DFT results

Calculations on Pt₂PdTe₆ (P-31m) with r²SCAN+D3(BJ) yield a lattice constant a of 7.000 Å, a lattice constant c of 5.240 Å, a density of 9.424 g/cm³, a mean distance to the nearest neighbour of 2.698 Å and a mean distance from Te to its 3 nearest neighbours of 2.703 Å.